Calculated properties

[PBEsol] (1 0 0) Ga2Co2Sr surface (#139), slab thickness = 6.2 Å: surface energy σ = 1.46 J/m²
[MACE-MPA-0+D3(BJ) (machine-learned potential)] BiSb3P4S4 (#1) (remark: doubtful: it relaxed to a cell whose proportions differ from the given one's by over 8%): Hill-averaged shear modulus GH = 13.36 GPa, VRH-averaged elastic modulus E = 33.62 GPa, frequency of the highest optical mode at Γ in the computed cell = 415.5 cm⁻¹, Voigt-Reuss-Hill Poisson ratio ν_VRH = 0.259
[LDA (VWN)] IrRh2In3, (010) film, about 13 Å thick ({110} on the underlying cubic axes): density of states within about 0.2 eV of the Fermi energy = 0.529 states/eV per atom
[r²SCAN+rVV10] Sr3PbTe4 (Pmmm), neutral Pb vacancy, 32-atom cell (remark: doubtful): total spin moment ms of the cell = 0.358 Bohr magnetons, maximum atom-resolved spin moment = 0.227 Bohr magnetons
[r²SCAN] (1 0 0) Hg2Cd2MgS5 surface (#119), slab thickness = 4.1 Å: calculated lowest direct bandgap = 2.087 eV
[PBEsol] germanium phosphide (GeP) (#160), atomically thin sheet, N = 2 layers (remark: doubtful): ionization energy = 5.25 eV
[PET-OMat-S (machine-learned potential)] (0 1 0) Pd5Te surface (#12), slab thickness = 4.0 Å: surface energy σ = 1.27 J/m²
[PBEsol] Lu4B3C4 (P2/m), neutral Lu vacancy (11-fold site), 44-atom cell, from the pure elements: E_f = 6.42 eV
[r²SCAN] Mn3CrHf2 (#166), substitutional Re on the Mn site, 1 out of 12 (remark: doubtful): substitution energy E_sub = -0.40 eV
[DD-PBE0] SnMn2F6 (#162), neutral vacant F site, calculated in a cell of 27 atoms (remark: doubtful): calculated largest gap near EF = 2.734 eV
[PET-OMat-S (machine-learned potential)] SnAg2Te3 (#43): E_form = -0.15 eV atom⁻¹
[HSE06] CsCaCO3F (P-62m), Ge substituting for C (site 2 of 2), 1 in 6: calculated largest gap near EF = 5.340 eV, calculated gap between the highest occupied and lowest unoccupied levels = 5.340 eV
[HSE06] (0 1 0) AgAu2SrGe surface (#44), slab thickness = 9.0 Å: density of states within about 0.2 eV of the Fermi energy = 0.334 states/eV per atom
[r²SCAN+SOC] Ga3In3AsSb5 (#8), neutral Ga self-interstitial, calculated in a cell of 36 atoms: density of states within about 0.4 eV of the Fermi energy = 0.137 states/eV per atom
[PBEsol] K4Na2AsBi (P-6m2): calculated gap between the highest occupied and lowest unoccupied levels = 0.000 eV
[SevenNet-l3i5 (machine-learned potential)] ZrAuInTe3 (#11) (remark: doubtful: it relaxed to a cell whose proportions differ from the given one's by over 8%): cell volume per atom = 29.4 Å³ per atom
[optB88-vdW] Y6GaSn2 (P-62m), (10-10) surface, 14.2 Å film: workfunction = 2.41 eV
[LDA] Sc3AgZn8 (P3m1): density of states within about 0.4 eV of the Fermi energy = 0.612 states/eV per atom
[LDA] HfZr2Ti4N7 (R3m): density of states within about 0.4 eV of the Fermi energy = 0.390 states/eV per atom
[HISS] Cu3Pt9B5 (#189): density of states within about 0.4 eV of the Fermi energy = 0.173 states/eV per atom
[r²SCAN+SOC] (1 0 0) Pd7Pt3 surface (#12), slab thickness = 13.7 Å: density of states within about 0.2 eV of the Fermi energy = 1.664 states/eV per atom
[PBEsol] WTa2N3 (#143), substitutional Hf on the W site, 1 out of 6: substitution energy E_sub = -4.27 eV
[PBEsol] WTaS2Se2, neutral vacant S site (next to 2 Ta and 1 W) in a sheet, calculated in a cell of 36 atoms (remark: doubtful: the average over energy may be far from the value at the Fermi level itself, and can even change the other way): density of states within about 0.4 eV of the Fermi energy = 0.417 states/eV per atom
[r²SCAN] Ti2AlN (P63/mmc), Bi substituting for Ti, 1 in 16: density of states within about 0.4 eV of the Fermi energy = 0.441 states/eV per atom
[LDA] Sn4Ir4Ti4LiNa3 (#215) (remark: doubtful): hole conductivity effective mass (directional harmonic mean) = 0.741 m_0
[PBEsol+D3(BJ)] (10-11) hcp silver surface, slab thickness = 10.9 Å: workfunction = 4.42 eV [experimental value: Ag (phase not stated): work function 4.26 eV (relatively uncertain, photoemission)]
[r²SCAN] lead metastannate (PbSnO3) (#15), neutral Pb-on-Sn antisite defect (site 1 of 2), 40-site supercell, all Δμ = 0 relative to the elemental phases: E_f = 2.84 eV
[r²SCAN] Sn3TeSe8 (#166) (remark: doubtful: it includes the strain energy of another functional's geometry): E_form = -0.30 eV atom⁻¹
[HSEsol] GaTa4C3 (#194), substitutional Si on the Ga site, 16.7% Si-doped: density of states within about 0.4 eV of the Fermi energy = 0.266 states/eV per atom
[PBEsol] Nb3N (#62), substitutional Ti on the Nb site (14-fold site), 1 out of 24: density of states within about 0.4 eV of the Fermi energy = 0.561 states/eV per atom
[r²SCAN] Ru6TaMo5Ni4 (Fmm2): cell volume per atom = 13.7 Å³ per atom
[r²SCAN] AlMn2Cr (#123), neutral vacant Mn site, calculated in a cell of 32 atoms: density of states within about 0.4 eV of the Fermi energy = 0.863 states/eV per atom, spin polarization around the Fermi energy = 16.46 %, total spin moment ms of the cell = 73.23 Bohr magnetons, maximum atom-resolved spin moment = 3.786 Bohr magnetons